Simulation summary

DFT-HSE06 predicts that Na3TaSe4 [P-421c] has a calculated energy band gap of 2.44 eV. DFT-HSE06 predicts that rhombohedral HgTiO3 [R3c] has a calculated direct band gap of 2.79 eV and a calculated E_g (with SOC) of 2.73 eV. DFT-r2SCAN predicts that ordered Ta0.5Nb0.5 [Cmmm] has a V/N of 18.0 Å³/atom. RPBE predicts that the TiPdPt2(111) surface [P4/mmm] has an E_ad of H using RPBE of -0.45 eV. DFT-r2SCAN predicts that MgCN2 [R-3m] has a shear modulus μ of 31 GPa and an elastic modulus (E) of 85 GPa. DFT-HSE06 gives Zn6ScTi2O4N5 [Cmc21] a V/N of 12.2 Å³/atom. DFT-r2SCAN predicts that Nb5In [P4/mmm] has a net magnetic moment μ of 0.00 Bohr magnetons per atom. derived from a search for surface states (r2SCAN+rVV10) gives Ca2SbI [R-3m] (remark: may differ on a face or cut of like energy) a semilocal E_g(surface)/E_g(bulk) of 100 %. DFT-r2SCAN gives Mo20FeSi42 [Immm] (remark: the magnetic order is undecided) a largest local moment of 1.70 Bohr magnetons, a μ_0M_s of 0.02 T, an abs((N_↑ − N_↓)/(N_↑ + N_↓)) at E_F of 9 % and a ferromagnetic stabilization energy relative to the lowest competing magnetic order of 2 meV per magnetic atom. DFT-r2SCAN predicts that the ZnSiSb2(101) surface [I-42d] has an ionization energy of 4.58 eV. DFT-HSE06 predicts that K2CaHgF6 [R3] has a calculated energy band gap of 5.22 eV. DFT-r2SCAN predicts that the (001) surface of Ta3Co2Hg2 [I4/mmm] has a surface energy γ of 0.74 J/m^2. DFT-r2SCAN predicts that the PrFeGe2(-111) surface [P-1] has a surface energy γ of 0.93 J/m^2. r2SCAN+rVV10 gives HgInAsSe [R3m] a bulk modulus of 56 GPa. DFT-r2SCAN gives Ca5Sn2 [Cccm] a calculated density of 3.20 g/cm^3, a signed distance to the hull of all other phases (positive above) of 50 meV atom⁻¹ and a cohesive energy per atom of 3.02 eV atom⁻¹. DFT-r2SCAN predicts that Ga3Al4SbAs4P2 [Imm2] has a net magnetic moment μ of 0.00 Bohr magnetons per atom. rev-vdW-DF2 predicts that 1T-NbTe2 has a formation enthalpy of -0.42 eV atom⁻¹. r2SCAN+rVV10 predicts that Cs2VSe3 [C2/m] has a largest local moment of 0.48 Bohr magnetons, a μ_0M_s of 0.00 T and a ferromagnetic stabilization energy relative to the lowest competing magnetic order of -88 meV per magnetic atom. derived from HSE06, and from the study of self-trapping (r2SCAN, with the carrier's self-interaction removed), with any spin-orbit correction gives KVO3 [Pbcm] a calculated bandgap with any SOC correction, minus the depth of the hole polaron level of 2.98 eV. band alignment in G0W0 (on r2SCAN's bands) predicts that the (001) surface of SrCaMgGeSiO7 [P21] has an IP (G0W0, most stable surface) of 5.81 eV and a one-shot GW electron affinity at the most stable facet of -1.37 eV. DFT-r2SCAN gives PaV26 [Im-3m] a formation enthalpy of -0.01 eV atom⁻¹. the study of a defect in HSE06 (on r2SCAN's structures) predicts that a fluorine-for-oxygen substitution in NaAlO2 [Pbca] has a defect acceptor ionization energy E_A − E_V calculated with HSE06 of 5.53 eV, a deepest defect level from the nearest band edge (HSE06) of 0.17 eV and a dopant donor level below the CBM (HSE06) of 0.17 eV. DFT-r2SCAN predicts that Mn2FeRh4Sn [Pmmn] has a V/N of 14.5 Å³/atom. r2SCAN+rVV10 gives ordered In0.25Al0.75Sb [Pmn21] a calculated density of 4.66 g/cm^3, a signed distance to the hull of all other phases (positive above) of 6 meV atom⁻¹ and a cohesive energy per atom of 3.36 eV atom⁻¹.